DFT results

DFT (PBEsol) gives the band of the symmetric Si-O stretch of O bonded to C and Si (mixed with the motion of the slab's own bonds; the lower in wavenumber of 2 such; one mode per cell) at the reacting site after the step O-H* + SiPh(OMe)3 → O-SiPh(OMe)2* + MeOH on α-cristobalite SiO2(101) with 4.9 single silanols per nm² (1.6 nm² cell) (remark: not checked against measurements; the product may have lower forms; less sure, as it couples to atoms that were held) an infrared intensity (per cell, field normal to the surface) of 0.1 km/mol. DFT (PBEsol) predicts that the band of the antisymmetric deformation of CH3 bonded to N (mixed with the antisymmetric deformation of CH3 bonded to C; the lower in wavenumber of 2 such; 3 modes per cell) at the reacting site after the step O-H* + Hf(NEtMe)4 → O-Hf(NEtMe)3* + HNEtMe on Si(100)-(2×1) with coadsorbed OH and H (one pair per dimer, all OH along one edge of the dimer row) (cell covering 1.2 square nanometres) (remark: not checked against measurements; the product may have lower forms; rough, from few k-points) has an infrared intensity (per cell, summed over both in-plane directions) of 25 km/mol. rev-vdW-DF2 gives the band of the symmetric N-H stretch of hydrogen-bonded NH2 bonded to Hf and Si (one mode per cell) at the reacting site before the step N-HfCl3* + NH3 → N-HfCl2(NH2)* + HCl (earlier: HfCl4 binds at N-H and loses Cl as HCl) on β-Si3N4(0001) with 6.0 NH2 and 6.0 NH per nm² (1.5 nm² cell) (remark: not checked against measurements) an infrared intensity (per cell, field normal to the surface) of 8.9 km/mol.